Simulation summary

Compound & System & Theory & Remark & Cl 2p3/2 BE shift (after adding the work function of the surface without adsorbates, reference: Cl attached to B in BCl$_3$ vapor) [eV] \\
\hline
Rh(111) (clean surface) & Cl atom (bonded to 3 Rh of the surface) of reacted BCl3 (split into BCl2 (on Rh) and Cl (on Rh)), surface coverage 1.01 nm⁻² & RPBE ΔSCF on r2SCAN+rVV10 geometries & not checked against measurements; other products may be lower & -3.10 \\